Formula; Symmetry; Method; Remark; ΔE_mix vs. Fd-3m Mg2GeO4 and Fd-3m Mg2SnO4 [meV atom⁻¹]
SnMg4GeO8; No. 216; PBEsol+D3(BJ); doubtful: it includes the strain energy of another functional's geometry; 13.17